r2SCAN+rVV10 predicts that the (110) surface of Pd2AuCu3 [P4/mmm] (4.3 Å film) has a work function of 5.2 eV. BEEF-vdW gives a neutral In-on-P antisite (site 2 of 3) in In2PSb [P3m1] (36-atom cell, from the pure elements) (remark: doubtful: it includes the strain energy of another functional's geometry) a defect formation energy of 2.0 eV. DFT-HSE06 predicts that the La2RuPd(110) surface [Fm-3m, No. 225] (5.0 Å thick layer) has a density of states within about 0.2 eV of the Fermi level of 0.445 states/eV per atom. DFT-r2SCAN gives a sheet of PdP2S6 [C2] (3 layers) an ionization potential of 6.4 eV. PET-OMat-S (machine-learned potential) predicts that BaAu2SnSe3S [P1, No. 1] has a volume of 30 Å³ per atom. DFT-PBEsol gives the MoRu3Ni2(010) surface [Amm2, No. 38] (5.3 Å thick layer) a work function of 4.5 eV. DFT-PBEsol gives a neutral vacant Ti site (next to 4 Mo and 10 Ti) in Ti4Mo [P-1, No. 2] (30-atom simulation cell) a density of states within about 0.4 eV of the Fermi level of 1.385 states/eV per atom. DFT-PBEsol predicts that a Ti dopant on an Y site in Y2ScGa9 [P4/mmm, No. 123] (site fraction 1/4) has a density of states within about 0.4 eV of the Fermi level of 0.384 states/eV per atom. TASK predicts that InGa2Al5N8 [P3m1, No. 156] has a calculated widest gap near the Fermi level of 2.403 eV and a calculated gap between filled and empty levels of 2.403 eV. DFT (LDA) predicts that SnPtSSe3 [Cm, No. 8] has a calculated band gap of 0.3 eV. HISS predicts that neutral Lu on the Ag site in LuAg4 [C2/m, No. 12] (30-atom simulation cell) has a density of states within about 0.4 eV of the Fermi level of 0.243 states/eV per atom. DFT-r2SCAN predicts that the (110) surface of Ti3Te4 [C2/m] (7.1 Å film) has an ionization potential of 4.6 eV. DFT-r2SCAN predicts that the CoNi3(100) surface [Imm2, No. 44] (6.1 Å thick layer) has a surface energy of 2.5 J/m². r2SCAN+rVV10 gives a Cu dopant on a Pt site (10-fold site) in MoPt2Si3 [Pmc2_1, No. 26] (site fraction 1/8) a substitution energy of 1.6 eV. SCAN+rVV10 gives CoNi5S8 [F-43m] a density of states within about 0.4 eV of the Fermi level of 0.527 states/eV per atom. DFT-PBEsol predicts that the (010) surface of ScNiGa2 [Cmcm] (4.7 Å film) has a work function of 3.7 eV.